Compound; Space group; Functional; Formation energy from the elements [eV/atom]; measured
CuGaTeS; I212121; r2SCAN; -0.46; -
Ag2TiF6; P42/mnm, tetragonal; r2SCAN; -2.59; -
Tl2CdGeTe4; I-42m; r2SCAN+rVV10; -0.33; -
La6TeO12; R-3; r2SCAN; -3.27; -
CoAs2; Pnnm; r2SCAN; -0.26; formation enthalpy -22 kcal/mol (marcasite, 298 K)
AgInTeS; Cc, monoclinic; r2SCAN+rVV10; -0.42; -
YBi2O4Br; P4/mmm, tetragonal; r2SCAN; -2.17; -
BaHfSi3O9; P-6c2; r2SCAN; -3.31; -